DD-PBE0 on HSE06 geometries run on corundum (Al2O3), yttrium–yttrium defect pair (YAl–YAl), charge +1, spin 1/2, about C1 symmetry, nucleus: Al with 6 O at 1.82 to 2.01 Å, 2.01 Å from the atom with the most spin finished: quadrupole coupling eQVzz/h of ²⁷Al = 7.11 MHz, net spin on the atom (in its Voronoi cell) = 0.002 electrons
DD-PBE0 on HSE06 geometries run on AlN, tungsten-for-aluminum substitution (WAl), charge 0, spin 3/2, about Cs symmetry, nucleus: Al with 4 N at 1.87 to 1.90 Å, 3.1 Å from the atom with the most spin, mean of 2 alike (remark: the ground state is unsure) finished: quadrupole coupling eQVzz/h of ²⁷Al = 3.61 MHz, net spin on the atom (in its Voronoi cell) = 0.010 electrons